crystal; space group; system; functional; substitutional energy [eV]
trigonal ordered HfSe₁.₅Te₀.₅; P3m1, no. 156; tellurium-site phosphorus (site 1 of 2), 1 in every 8 substituted; rVV10; 0.63
trigonal Sc₂Se; P3̄m1, no. 164; selenium-site phosphorus, 1 in every 9 substituted; r2SCAN; 0.43